Simulation summary

Within PET-MAD-S 1.6 (machine-learned potential), cubic NbVMo₂ [No. 225] (remark: without LO-TO splitting) is found to have a top optical phonon of 217 cm⁻¹.

monoclinic K₄AuCuAs₂ [No. 12] was studied in MS1, where its volume equals 29 Å³ per atom.